SOGGA gives the (1 1 0) surface plane of CaInClBr2 (Cmcm, #63) (slab thickness = 12.2 Å) an electron affinity of 2.9 eV. r2SCAN-L predicts that a neutral vacant nickel site in CaPdNiAl5 (Imm2, #44) (32-atom simulation cell, with respect to the elemental phases) (remark: doubtful: it includes the strain energy of another functional's geometry) has a formation enthalpy of 1.9 eV. PBEsol gives a neutral tellurium-on-calcium antisite in CaAg2TeSe4 (Imma, #74) (32-atom simulation cell, with respect to the elemental phases) a formation enthalpy of 3.4 eV. HSE06 predicts that the (0 1 0) surface plane of CsNa2F3 (Immm, #71) (slab thickness = 11.4 Å) has a ⟨d_NN⟩ of 2.365 Å, a vertical distance between the film's topmost and bottommost nuclei of 9.195 Å and a shortest interatomic contact of 2.185 Å. PBEsol predicts that a neutral I vacancy (site 2 of 4) in TlAlI4 (P21/c) (24-atom cell, from the pure elements) has a formation enthalpy of 2.7 eV. r2SCAN+D3(BJ)-ATM gives As substituting for Si (site 2 of 2) in Ti5Si4 (P41212) (1 in 16) a density of states within about 0.4 eV of the Fermi energy of 0.563 states/eV per atom. r2SCAN gives Ti6PdSb (Pm-3, #200) a Poisson's ratio (Voigt–Reuss–Hill average) of 0.288, a polycrystalline longitudinal sound velocity of 5.907 km s⁻¹, an aggregate shear-wave velocity V_S of 3.223 km s⁻¹ and a Θ_D (elastic) of 418.0 K. OFR2 predicts that TaW3Mo4 (Pmmm, #47) has a density of states within about 0.4 eV of the Fermi energy of 0.470 states/eV per atom. r2SCAN predicts that the (101) surface of Rh3Si (I4/mcm) (4.3 Å film) has a surface energy per unit area of 2.1 J m⁻². PBEsol gives the (0 1 0) surface plane of Pb5SnTe6 (C2/m, #12) (slab thickness = 6.8 Å) a work function φ of 4.2 eV. HSE06 predicts that a neutral Zn-on-Ge antisite in Zn2SiGeP4 (I-4) (40-atom cell) has a calculated width of the largest electronic gap close to E_F of 1.796 eV and a calculated HOMO-LUMO gap of 0.000 eV. PBEsol gives a neutral Al-on-Sn antisite (4-fold site) in La2Ir4AlSn3 (P-4m2) (30-atom cell, from the pure elements) a formation enthalpy of -0.6 eV. PBEsol gives the (0 0 1) surface plane of TaNb2Si6 (C222, #21) (slab thickness = 6.6 Å) a surface energy per unit area of 2.5 J m⁻². PBEsol gives La4BiAs2Te (P-1, #2) a calculated bandgap energy of 0.0 eV. HSE06 gives ordered AgTe0.25Se0.25S1.5 (P1, #1) an Ag2TeS3–Ag2SeS3 mixing energy (Cc endmembers as reference) of 2.066 meV/atom. WC predicts that a gold-on-zinc substitution (next to 9 Ni and 3 Zn) in Ni3Zn4 (P63/m, #176) (1/16 substitution) has a density of states within about 0.4 eV of the Fermi energy of 0.618 states/eV per atom. LDA predicts that an indium-on-silicon substitution in Sc3SiC (Pm-3m, #221) (doped with 25% indium) has a density of states within about 0.4 eV of the Fermi energy of 0.375 states/eV per atom. LDA predicts that a neutral gallium-on-arsenic antisite in chalcopyrite Ga0.5Al0.5As (I-42d, #122) (40-atom host supercell) has a total magnetization of the cell of 0.000 Bohr magnetons and a maximum site-projected spin moment of 0.000 Bohr magnetons. HSE06 predicts that the (0 1 0) surface plane of ordered In0.75Ga0.25P0.25As0.75 (Cm, #8) (slab thickness = 4.2 Å) has a surface energy per unit area of 0.4 J m⁻². MACE-MPA-0 (machine-learned potential) gives Mg2Zr6Co3Ru5 (Pm, #6) a MgZr3Ru4–MgZr3Co4 mixing energy (R-3m endmembers as reference) of -3.65 meV/atom. r2SCAN predicts that a lead-on-antimony substitution in BaRh2Sb (R-3m, #166) (1/8 substitution) has a ΔE_sub of 1.2 eV. rVV10 gives Sb2SSe2 (R3m, #160) (remark: without LO-TO splitting) a highest-frequency Γ mode without LO–TO splitting of 235 cm⁻¹. r2SCAN gives an iridium-on-scandium substitution in zircon-type ScVO4 (1/6 substitution) an a-axis length of 6.735 Å, a c-axis lattice parameter of 6.160 Å, an average distance from the dopant site to its 8 nearest neighbors of 2.318 Å and a volume change per atom of -0.698 %. TM predicts that the (1 1 0) surface plane of PdAl4Si (I41/amd, #141) (slab thickness = 6.3 Å) has a density of states within about 0.2 eV of the Fermi energy of 0.360 states/eV per atom. r2SCAN predicts that the (110) surface of AuSnSb2 (I-42d) (9.0 Å film) has an electron affinity of 4.6 eV. PBEsol gives Ru substituting for Ir in TiIr2Al (I4/mmm) (1 in 16) a ΔE_sub of 0.3 eV. PBEsol predicts that the (11-20) surface plane of HgAs2 (P-3m1, #164) (slab thickness = 9.2 Å) has a surface energy per unit area of 0.3 J m⁻². r2SCAN+D3(BJ)-ATM gives a gold-on-aluminum substitution in L12 TiAl3 (1/24 substitution) a density of states within about 0.4 eV of the Fermi energy of 0.477 states/eV per atom. r2SCAN gives a neutral vacant gallium site in CuGaBr4 (I-4, #82) (30-atom host supercell) a total magnetization of the cell of 3 Bohr magnetons and a maximum site-projected spin moment of 0.334 Bohr magnetons. PBEsol gives Ca2Rh3Ni (R-3m) an a-axis length of 5.265 Å and a c-axis lattice parameter of 12.42 Å. PBEsol predicts that Mg6SeS2Te3 (P31m, #157) has a cell volume per atom of 28 Å3/atom. SevenNet-0 (machine-learned potential) predicts that Ba2Bi2O2Te3 (C2/m, #12) has a shear modulus (VRH average) of 12.08 GPa, a polycrystalline Young's modulus (Hill) of 31.31 GPa, a Poisson's ratio (Voigt–Reuss–Hill average) of 0.296, a polycrystalline longitudinal sound velocity of 2.532 km s⁻¹, an aggregate shear-wave velocity V_S of 1.363 km s⁻¹ and a Θ_D (elastic) of 143.6 K.